{"compound": "tetragonal SrTi2C2", "space_group": "I4/mmm, No. 139", "method": "HSE06 hybrid DFT", "theoretical VBM–CBM gap [eV]": 0.0}
{"compound": "orthorhombic W2RuNi", "space_group": "Pmm2, No. 25", "system": "+2% strain along the [001] axis, no transverse cell relaxation", "method": "revTPSS", "theoretical VBM–CBM gap [eV]": 0.0}
{"compound": "trigonal K3NaMoWO8", "space_group": "P3m1, No. 156", "method": "r2SCAN meta-GGA", "theoretical VBM–CBM gap [eV]": 5.0}
{"compound": "Ba2Li3Ge", "space_group": "R-3m", "system": "on the lattice of Ba2Mg3Ge", "method": "AM05", "theoretical VBM–CBM gap [eV]": 0.0}
{"compound": "trigonal HfMoSi2C4", "space_group": "P3m1, No. 156", "method": "r2SCAN-L", "theoretical VBM–CBM gap [eV]": 0.0}
{"compound": "tetragonal oxygen difluoride", "space_group": "I4_1/amd, No. 141", "method": "r2SCAN+D3(BJ)", "remark": "doubtful: two programs disagree under rVV10", "theoretical VBM–CBM gap [eV]": 3.7}
{"compound": "tetragonal MoNi2Cu", "space_group": "P4/mmm, No. 123", "method": "HSE06 hybrid DFT", "theoretical VBM–CBM gap [eV]": 0.0}
{"compound": "tetragonal Ca2SrHf2O7", "space_group": "I4/mmm, No. 139", "method": "DFT (PBEsol)", "theoretical VBM–CBM gap [eV]": 3.5}
{"compound": "VPt3", "space_group": "Pm-3m", "method": "r2SCAN+SOC", "theoretical VBM–CBM gap [eV]": 0.0}
{"compound": "monoclinic MgZnO2", "space_group": "C2/m, No. 12", "system": "-3% strain along the [010] axis, no transverse cell relaxation", "method": "DFT (PBEsol)", "theoretical VBM–CBM gap [eV]": 2.3, "expt.": "Mg0.5Zn0.5O (alloy): band gap 4.5 eV (film)"}
{"compound": "tetragonal SnGe3Pb6", "space_group": "I-4m2, No. 119", "method": "r2SCAN+rVV10+SOC", "theoretical VBM–CBM gap [eV]": 0.0}
{"compound": "Ti2O", "space_group": "Pnnm", "system": "on the lattice of Zr2O", "method": "HSE12s", "theoretical VBM–CBM gap [eV]": 0.0}
{"compound": "SrPdF6", "space_group": "Fm-3m", "system": "+1% biaxial strain in the (001) plane", "method": "HSE06 hybrid DFT", "theoretical VBM–CBM gap [eV]": 4.5}
{"compound": "trigonal BaCdBiH", "space_group": "P3m1, No. 156", "system": "lattice parameters set to BaMgBiH values", "method": "DD-RSH-CAM", "theoretical VBM–CBM gap [eV]": 1.0}
{"compound": "PtPd2Cu", "space_group": "P4/mmm", "method": "HSE06 hybrid DFT", "theoretical VBM–CBM gap [eV]": 0.0}
{"compound": "beta-zirconium(IV) molybdate", "system": "under uniaxial strain of +1% in the [100] direction", "method": "HISS", "theoretical VBM–CBM gap [eV]": 5.0}
{"compound": "SnPbCdO2Cl2", "space_group": "Cm", "method": "DD-RSH-CAM", "theoretical VBM–CBM gap [eV]": 3.5}
{"compound": "Mg2LaCu2", "space_group": "I4/mmm", "method": "HSE06 hybrid DFT", "theoretical VBM–CBM gap [eV]": 0.0}
{"compound": "SrMgCu2Zn2", "space_group": "P-3m1", "method": "HSE06 hybrid DFT", "theoretical VBM–CBM gap [eV]": 0.0}
{"compound": "tetragonal Mg4AsSe2Cl", "space_group": "I4/mmm, No. 139", "method": "HSE06 hybrid DFT", "theoretical VBM–CBM gap [eV]": 2.2}
{"compound": "cubic Sr3CaO4", "space_group": "Pm-3m, No. 221", "system": "+1% strain along the [001] axis, no transverse cell relaxation", "method": "RS-DDH", "theoretical VBM–CBM gap [eV]": 5.6}
{"compound": "orthorhombic Cs2Li4PSb", "space_group": "Pmm2, No. 25", "method": "HSEsol+SOC", "theoretical VBM–CBM gap [eV]": 1.2}
{"compound": "orthorhombic ZrMoNiSi3", "space_group": "Amm2, No. 38", "system": "lattice parameters set to ZrHfNiSi3 values", "method": "r2SCAN meta-GGA", "theoretical VBM–CBM gap [eV]": 0.0}
{"compound": "monoclinic CaPb2SnTe4", "space_group": "P2/m, No. 10", "system": "under uniaxial strain of +1.2% in the [001] direction", "method": "mBJ", "theoretical VBM–CBM gap [eV]": 0.8}